We ran HSE on LiPt3Sr2As4 (P-4m2, tetragonal) (in the Sr2Pt3LiSb4 lattice) (remark: doubtful) and found that its DOS within ~0.2 eV of EF is 0.266 states/eV per atom. We ran GGA-PBEsol on Al5FeCr4 (P4/mmm, tetragonal) (in the Ti4FeAl5 lattice) and found that its DOS within ~0.2 eV of EF is 1.221 states/eV per atom, its spin polarization P close to the Fermi level is 2.05 % and its highest spin magnetic moment among all atomic sites is 2.660 Bohr magnetons. When Al2TaTi3C2 (P3m1, trigonal) ((10-10) in-plane biaxial strain of +1.5%, no out-of-plane cell relaxation) is calculated with GGA-PBEsol, the DOS within ~0.2 eV of EF is 0.376 states/eV per atom, the E(ε) − E(0) is 7.214 meV atom⁻¹ and the ⟨σ∥⟩ (tension positive) is 5.520 GPa. We ran r²SCAN on Zn5CoZr (P4/mmm, tetragonal) ((001) in-plane biaxial strain of -2.4%, no out-of-plane cell relaxation) and found that its DOS within ~0.2 eV of EF is 0.602 states/eV per atom, its E(ε) − E(0) is 14.59 meV atom⁻¹ and its ⟨σ∥⟩ (tension positive) is -6.083 GPa. When CaGe2P2 (R-3m, rhombohedral) ((0001) in-plane biaxial strain of +1.6%, no out-of-plane cell relaxation) is calculated with DFT-LDA, the DOS within ~0.2 eV of EF is 0.089 states/eV per atom. We ran DFT-LDA on NiAs-type niobium monosulfide (-1.5% uniaxial strain parallel to [11-20]) and found that its DOS within ~0.2 eV of EF is 0.682 states/eV per atom and its average band velocity magnitude at EF is 5.080 10⁵ m/s. We ran GGA-PBEsol on Pb2Sn6O (P-3m1, trigonal) and found that its DOS within ~0.2 eV of EF is 0.583 states/eV per atom. We ran rSCAN on TaZrK2O6 (Fm-3m, cubic) and found that its DOS within ~0.2 eV of EF is 0.520 states/eV per atom. When Al4Ni3Rh (P4/mmm, tetragonal) is calculated with HSE, the DOS within ~0.2 eV of EF is 0.359 states/eV per atom, the polycrystalline shear modulus in the Voigt-Reuss-Hill approximation is 68.18 GPa, the E_Hill is 181.7 GPa, the C11 is 210.4 GPa, the C12 is 163.2 GPa and the C13 is 160.8 GPa. When HgSnSeTe (I-4m2, tetragonal) is calculated with WC, the DOS within ~0.2 eV of EF is 0.300 states/eV per atom. When GaCo4Mn3 (P4/mmm, tetragonal) is calculated with mBEEF, the DOS within ~0.2 eV of EF is 0.745 states/eV per atom, the spin polarization P close to the Fermi level is 62.33 % and the highest spin magnetic moment among all atomic sites is 3.075 Bohr magnetons. When VRh (P4/mmm) (at 3 GPa) is calculated with WC, the DOS within ~0.2 eV of EF is 1.085 states/eV per atom and the average band velocity magnitude at EF is 4.402 10⁵ m/s. We ran HSE on MoHfTi2C4 (C2/m, monoclinic) ((001) in-plane biaxial strain of +1.5%, no out-of-plane cell relaxation) and found that its DOS within ~0.2 eV of EF is 0.272 states/eV per atom, its E(ε) − E(0) is 10.42 meV atom⁻¹ and its ⟨σ∥⟩ (tension positive) is 10.10 GPa. When ikunolite (Bi4S3) is calculated with LAK (remark: doubtful: it relaxed to a cell whose proportions differ from the given one's by over 8%), the DOS within ~0.2 eV of EF is 0.137 states/eV per atom. When ScAuTe2 (R-3m) (on the lattice of ScInTe2) is calculated with r2SCAN+rVV10, the DOS within ~0.2 eV of EF is 0.220 states/eV per atom and the average band velocity magnitude at EF is 3.434 10⁵ m/s. We ran LAK on Ru8Mo (I4/mmm, tetragonal) and found that its DOS within ~0.2 eV of EF is 1.052 states/eV per atom. We ran GGA-PBEsol on A15 Nb3Al (Pm-3n) (-1% uniaxial strain along [001]) and found that its DOS within ~0.2 eV of EF is 1.476 states/eV per atom, its E(ε) − E(0) is 0.501 meV atom⁻¹ and its uniaxial normal stress (compression negative) is -1.395 GPa. When BaMn2Sn2 (I4/mmm) is calculated with HSE, the DOS within ~0.2 eV of EF is 0.123 states/eV per atom and the highest spin magnetic moment among all atomic sites is 4.312 Bohr magnetons. When HfRu3C (Pm-3m) (+1.6% biaxial strain in the (110) plane, other dimensions held) is calculated with GGA-PBEsol, the DOS within ~0.2 eV of EF is 0.298 states/eV per atom, the E(ε) − E(0) is 13.79 meV atom⁻¹ and the ⟨σ∥⟩ (tension positive) is 10.31 GPa. We ran EV93 on Ru4Cr (I4/m, tetragonal) and found that its DOS within ~0.2 eV of EF is 1.236 states/eV per atom. When PtCo3 (I4/mmm, tetragonal) is calculated with BEEF-vdW, the DOS within ~0.2 eV of EF is 1.090 states/eV per atom, the spin polarization P close to the Fermi level is -76.55 % and the highest spin magnetic moment among all atomic sites is 1.765 Bohr magnetons. When Ti2CN (C2/m) is calculated with DFT-LDA, the DOS within ~0.2 eV of EF is 0.325 states/eV per atom. When ordered Mo3Sn0.5Ge0.5 (P4/mmm, tetragonal) is calculated with r2SCAN+rVV10+SOC, the DOS within ~0.2 eV of EF is 0.858 states/eV per atom. When Hg3MnSe4 (P-43m, cubic) is calculated with N12, the DOS within ~0.2 eV of EF is 0.084 states/eV per atom, the spin polarization P close to the Fermi level is 56.27 %, the highest spin magnetic moment among all atomic sites is 4.042 Bohr magnetons, the magneto-crystalline anisotropy energy per atom (positive values indicate an easy axis) is 0.000 meV atom⁻¹, the magnetocrystalline anisotropy constant K (K > 0 for an easy axis) is 0.000 MJ/m³ and the M_orb for the most magnetic atomic species is 0.020 Bohr magnetons. We ran r2SCAN+rVV10 on α-tungsten monoboride (I41/amd, tetragonal) (+3% uniaxial strain parallel to [100]) and found that its DOS within ~0.2 eV of EF is 0.284 states/eV per atom, its E(ε) − E(0) is 12.06 meV atom⁻¹ and its uniaxial normal stress (compression negative) is 12.44 GPa. We ran r2SCAN+D3(BJ) on 1T'-tantalum ditelluride (C2/m, monoclinic) (pressure: 1.5 GPa) and found that its DOS within ~0.2 eV of EF is 0.348 states/eV per atom. We ran r²SCAN on VMo2N (P63/mmc, hexagonal) and found that its DOS within ~0.2 eV of EF is 0.761 states/eV per atom. When palladium(II) fluoride (Fm-3m, cubic) is calculated with r²SCAN, the DOS within ~0.2 eV of EF is 1.873 states/eV per atom, the average band velocity magnitude at EF is 1.658 10⁵ m/s and the energy difference ΔE vs. the rutile-type polymorph is 244.8 meV atom⁻¹. When GaPtMo (Cmmm, orthorhombic) (+2% uniaxial strain parallel to [100]) is calculated with MS-PBEl, the DOS within ~0.2 eV of EF is 0.600 states/eV per atom. When Ge3Pb6C (R3m, rhombohedral) is calculated with LAK, the DOS within ~0.2 eV of EF is 0.227 states/eV per atom. When Hf4BO3 (Pm-3m, cubic) (in the Hf4BN3 lattice) is calculated with r²SCAN, the DOS within ~0.2 eV of EF is 0.417 states/eV per atom. When ordered Ta1.5Nb1.5W (Imm2, orthorhombic) (pressure: 12 GPa) is calculated with GGA-PBEsol, the DOS within ~0.2 eV of EF is 0.959 states/eV per atom.